DFT results

With LAK on r2SCAN geometries, we obtain for an O atom (bonded to 2 In, 1 Ga and 1 Zn; 3.22 Å from the defect) at interstitial H (charge -1; as H on metal; nearest metals Zn at 1.6 Å, Ga at 1.8 Å, Ga at 2.7 Å, In at 3.1 Å and Ga at 3.3 Å) in amorphous InGaZnO₄ (a-InGaZnO₄) (remark: such values missed their lab check; a learned potential made the glass; usually not the lowest form at this charge; the sign means little, as η is near 1) a ¹⁷O QCC (C_Q) of -2.82 MHz.